Calculated properties

| crystal | system | functional | remark | adsorption energy (negative if bound) [eV] | change in adsorption energy from the clean surface (positive if weaker) [eV] |
|---|---|---|---|---|---|
| Si-terminated IrSi(011) (axes b < a < c) with 10.2 P per nm² preadsorbed plus adsorbed atomic Cl | A = 1.57 nm² | r2SCAN+rVV10//rev-vdW-DF2 | the same calculation in rev-vdW-DF2 missed its lab check on clean surfaces; the surface itself rearranges; the layer rearranges into a higher form than its reference, and a lower one may exist; an adsorbed state may be short-lived | -2.60 | 1.20 |